{"formula": "Li4CdP2(11-20) surface", "sg": "R-3m, No. 166", "case": "6.6 Å thick layer", "xc": "PBE+D3(BJ)", "electron affinity [eV]": 3.27}
{"formula": "W2MoS5Te", "sg": "Cm", "case": "sheet, 1 layer", "xc": "DFT-PBE", "remark": "doubtful", "electron affinity [eV]": 3.97}
{"formula": "InGa4As5", "sg": "I-4", "case": "(100) surface, 18.2 Å film", "xc": "hybrid DFT (HSE06)", "electron affinity [eV]": 3.89}
{"formula": "ZnSiSb2", "sg": "R3m", "case": "(11-20) surface, 8.6 Å film", "xc": "DFT-PBEsol", "electron affinity [eV]": 4.45}
{"formula": "GeSi2N4(010) surface", "sg": "P21/m, No. 11", "case": "5.9 Å thick layer", "xc": "HSE06@PBE", "electron affinity [eV]": 4.09}
{"formula": "t-hafnium oxide(100) surface", "case": "8.9 Å thick layer", "measured": "HfO2 (phase not stated): electron affinity 2.5 eV", "xc": "LAK", "electron affinity [eV]": 1.74}
{"formula": "SnGeSi4(100) surface", "sg": "Imm2, No. 44", "case": "hydrogen-terminated film, 6.0 Å thick", "xc": "DFT-PBE", "electron affinity [eV]": 3.47}
{"formula": "Y2O3 (yttrium oxide)", "sg": "R-3c, No. 167", "case": "(0001)-oriented surface, 5.1 Å thick layer", "measured": "Y2O3 (Ia-3): electron affinity 1.84 eV", "xc": "r²SCAN+rVV10", "electron affinity [eV]": 0.98}
{"formula": "clinopyroxene magnesium metagermanate(001) surface", "case": "10.3 Å thick layer", "xc": "DFT-PBE", "electron affinity [eV]": 4.44}
{"formula": "WMoTe4", "sg": "Cm, No. 8", "case": "sheet, 1-layer slab", "xc": "r²SCAN+D3(BJ)", "electron affinity [eV]": 3.77}
{"formula": "BN (boron nitride)", "sg": "P-6m2, No. 187", "case": "sheet, layer count 4", "measured": "BN (cubic, F-43m): electron affinity -0.3 eV", "xc": "rVV10", "remark": "doubtful", "electron affinity [eV]": 1.57}
{"formula": "CaSiGe(11-20) surface", "sg": "R3m, No. 160", "case": "9.7 Å thick layer", "xc": "r²SCAN+D3(BJ)", "electron affinity [eV]": 3.15}